{"formula": "clean Ge(001)-2×1, with its top layer of Si", "case": "reaction SiH4(g) → SiH3* + H* (dissociative adsorption) at the two atoms of one dimer (bare Si and bare Si), 2.56 nm² cell", "xc": "transition-state theory on rev-vdW-DF2//r²SCAN+rVV10", "remark": "r2SCAN+rVV10 missed its lab check on barriers", "log10 r (r in s⁻¹ per free site), from the gas phase at 1 Torr and 300 °C": 2.5, "log10 r (r in s⁻¹ per free site), from the gas phase at 1 Torr and 400 °C": 2.6, "log10 r (r in s⁻¹ per free site), from the gas phase at 1 Torr and 500 °C": 2.6, "log10 k (s⁻¹) for barrier crossing from the adsorbed state, 300 °C": 9.7, "log10 k (s⁻¹) for barrier crossing from the adsorbed state, 400 °C": 10.0, "log10 k (s⁻¹) for barrier crossing from the adsorbed state, 500 °C": 10.3}
{"formula": "Ru(0001) with a 0.25 ML p(2×2) O overlayer in hcp hollow sites", "case": "reaction TiCl4 → TiCl3* + Cl* (dissociative adsorption), in-plane supercell area 1.01 nm²", "xc": "transition-state theory on r²SCAN+rVV10", "remark": "this method missed its lab check on barriers; the saddle may be that of another motion", "log10 k (s⁻¹) for barrier crossing from the adsorbed state, 100 °C": 8.5, "log10 k (s⁻¹) for barrier crossing from the adsorbed state, 200 °C": 9.3, "log10 k (s⁻¹) for barrier crossing from the adsorbed state, 300 °C": 9.9, "log10 k (s⁻¹) for barrier crossing from the adsorbed state, 400 °C": 10.3}
{"formula": "hexagonal molybdenum phosphide", "sg": "P-6m2", "case": "freestanding 1.75 nm thick membrane with (0001) surface orientation, made, 11 atomic planes, Mo termination on each side, ordered N adsorption on the top surface at 5.5 atoms nm⁻²", "xc": "DFT-r2SCAN", "remark": "this method missed its lab check on elements' work functions", "WF (avg. of top and bottom faces) [eV]": 4.49}
{"formula": "monoclinic IGZO", "sg": "P2/m", "case": "substitutional Cr impurity at the Ga site, ordered cations, ground-state configuration in each charge state", "xc": "DD-r²SCAN", "remark": "the supercell may bias an open shell's anisotropy; not checked against measurements", "lowest principal value of the elastic dipole tensor for q = +2, E_F = E_VBM (positive = expansive) [eV]": -1.7, "middle principal elastic dipole moment at charge +2, Fermi level at VBM (sign convention: positive expands the crystal) [eV]": 3.2, "maximum eigenvalue of the elastic dipole tensor P_ij for q = +2 and E_F = E_VBM (positive = expansive) [eV]": 9.8}
{"formula": "an isolated pair of neutral H and I atoms", "case": "lowest electronic state found, relative to the separate atoms", "xc": "scalar-relativistic LDA", "remark": "not checked against measurements", "pair interaction energy at an interatomic distance of 0.05 Å [eV]": 9857.3, "pair interaction energy at an interatomic distance of 0.07 Å [eV]": 6149.4, "pair interaction energy at an interatomic distance of 0.1 Å [eV]": 3566.7, "pair interaction energy at an interatomic distance of 0.125 Å [eV]": 2468.0, "pair interaction energy at an interatomic distance of 0.15 Å [eV]": 1804.1, "pair interaction energy at an interatomic distance of 0.2 Å [eV]": 1078.5}
{"formula": "α-cristobalite SiO2 (101) with silanol number α_OH = 4.9 nm⁻² (single silanols)", "case": "C atom (in C16H42N4Zr; bonded to 2 H, N and C; one of 8 alike) of reacted Zr(NEt2)4 (turned into C16H42N4Zr (with H2 from the slab, on O)), coverage 0.61 × 10¹⁴ cm⁻²", "xc": "PBEsol ΔSCF on r²SCAN+rVV10 geometries", "remark": "its lab check passed, but had no case like this; other products may be lower", "C 1s binding energy (referenced to the vacuum level of the adsorbate-free surface, calibrated to one measured line) [eV]": 291.65}
{"formula": "Co(cyclo[C(CHCH3)CHCHCHCH]) adsorbed on Al/Co-terminated CoAl(110)", "xc": "RPBE//rev-vdW-DF2", "remark": "the same calculation in rev-vdW-DF2 missed its lab check; the program warned about an electronic state", "formation energy relative to Co(s), CH4(g) and H2(g) [eV]": 8.47}
{"formula": "gas-phase reaction NiCp2 + H2 → NiCpH + CpH", "xc": "PBE0-D3(BJ)", "imaginary frequency of the transition state (absolute value) [cm-1]": 990, "internuclear distance of the partially broken H-H bond in the activated complex [Å]": 1.176, "R_TS(Ni-C) for bond breaking [Å]": 3.169, "C···H separation in the TS structure for the nascent bond [Å]": 1.295, "Ni···H separation in the TS structure for the nascent bond [Å]": 1.610}
{"formula": "amorphous Al2O3 with 7.2 OH/nm²", "case": "reaction C3H7O* + H2 → iPrOH + H* at a full inhibitor layer of isopropanol (bound by iPrOH + OH* → C3H7O* + H2O; 3.6 per nm²), at a gas pressure of 10 Pa, in a 1.11 nm² simulation cell", "xc": "transition-state theory on r²SCAN+rVV10", "remark": "this method missed its lab check on layers' densities and losses; one patch of a glass that a learned potential made; the slab has a lower form", "log10(net TOF / s⁻¹) at 150 °C, without competing reactions": -21.4, "log10(net TOF / s⁻¹) at 250 °C, without competing reactions": -15.8, "log10(net TOF / s⁻¹) at 350 °C, without competing reactions": -12.1, "log10(net TOF / s⁻¹) at 450 °C, without competing reactions": -9.4}
{"formula": "Ge:ZrO2, monoclinic P21/c, with Ge on 3.12% of cation sites and uncompensated V_O on 3.12% of O sites", "case": "cell and ions relaxed to zero stress, single Zr31GeO62 SQS cell", "xc": "DFT-PBEsol", "remark": "not checked against measurements", "total energy difference with respect to the polar Pca2_1 polymorph [meV per formula unit]": -40.6}
{"formula": "(111)-cut slab of cubic HfO2 (P-43m) with 4 cationic layers and vacuum on both sides", "case": "uncovered surfaces, symmetry kept fixed", "xc": "HSE06 on r²SCAN+rVV10 geometries", "remark": "not checked against measurements", "ΔE_bulk of the parent phase relative to the m-phase (P21/c) [meV per cation]": 183.9}
{"formula": "pyrite-type RhSe2", "sg": "Pa-3", "case": "r2SCAN structure", "xc": "PBEsol + Boltzmann transport with a constant mean free path", "remark": "the same calculation in r2SCAN missed its lab check", "low-field ordinary Hall constant at 295 K (positive if hole-like) [×10⁻¹⁰ m³/C]": -2.17}